r2SCAN+rVV10 gives the reaction In-O-H* + ZrCl4 → In-O-ZrCl3* + HCl (next cycle's ligand exchange; following O-H* + InMe3 → O-InMe2* + CH4 and then O-InMe2* + H2O → O-InMe(OH)* + CH4 and then O-InMe(OH)* + H2O → O-In(OH)2* + CH4; the grafted In is bonded to one O and one OH of the surface) on α-cristobalite SiO2(101) with a single-silanol surface concentration of 4.9 × 10¹⁴ cm⁻² (1.63 nm² cell) (remark: the starting surface has a lower form) a TS bond length of the new H-Cl bond of 1.30 Å, a TS bond length of the new Zr-O bond of 1.96 Å, a saddle-point distance R(O···H) of the bond broken in the reaction of 1.98 Å and a saddle-point distance R(Zr···Cl) of the bond broken in the reaction of 2.92 Å.